First-principles data

According to r²SCAN+rVV10, the etch step (*O)SiF2(CH3) + HF(g) + NH3(g) → *OH + NH3(g) + SiF3(CH3)(g) (HF breaking the last Si-O back bond, with NH3 as the proton's relay) on hydroxylated (101) face of α-cristobalite (SiO₂) bearing 4.9 Q³ silanols per nm² (simulation cell of 1.63 nm²) has a highest occupied level of the slab (before the step, relative to vacuum) of -8.14 eV, a lowest unoccupied level of the slab (before the step, relative to vacuum) of -1.44 eV, a highest occupied level of the slab (after the step, with any gaseous product gone, relative to vacuum) of -8.08 eV and a lowest unoccupied level of the slab (after the step, with any gaseous product gone, relative to vacuum) of -1.54 eV.